{"compound": "Sc-Pt-Al compound ScPt2Al", "space_group": "Pmma", "method": "DFT-r2SCAN", "formation enthalpy [eV atom⁻¹]": -1.20}
{"compound": "Lu3O3ClF2", "space_group": "P-3m1", "method": "DFT-PBE", "formation enthalpy [eV atom⁻¹]": -3.52}
{"compound": "BaPbF6 (barium hexafluoroplumbate)", "space_group": "R-3m", "method": "DFT-r2SCAN", "formation enthalpy [eV atom⁻¹]": -2.95}
{"compound": "copper tantalum oxide (CuTaO3)", "space_group": "R-3c", "method": "r2SCAN+rVV10", "formation enthalpy [eV atom⁻¹]": -2.28}
{"compound": "thorium iridium telluride (Th2IrTe)", "space_group": "P6_3/mmc", "method": "DFT-PBE", "formation enthalpy [eV atom⁻¹]": -1.14}
{"compound": "barium gallium aluminum selenide (BaGaAlSe4)", "space_group": "I-4", "method": "DFT-HSE06", "formation enthalpy [eV atom⁻¹]": -1.32}
{"compound": "lithium magnesium phosphide (LiMgP)", "space_group": "P4/nmm", "method": "LAK", "formation enthalpy [eV atom⁻¹]": -0.85}
{"compound": "K2NiOsO6", "space_group": "Fm-3m", "method": "r2SCAN+U", "formation enthalpy [eV atom⁻¹]": -1.47}
{"compound": "LiAsF6 (lithium hexafluoroarsenate)", "space_group": "R-3", "method": "DFT-HSE06", "formation enthalpy [eV atom⁻¹]": -2.50}
{"compound": "Ba2LuTaO6 (barium lutetium tantalate)", "space_group": "P2_1/c", "method": "DFT-r2SCAN", "formation enthalpy [eV atom⁻¹]": -3.31}
{"compound": "potassium tin arsenide (KSnAs)", "space_group": "P6_3mc", "method": "DFT-r2SCAN", "formation enthalpy [eV atom⁻¹]": -0.50}
{"compound": "lanthanum aluminum fluoride (LaAlF6)", "space_group": "R-3m", "method": "DFT-PBEsol", "formation enthalpy [eV atom⁻¹]": -3.81}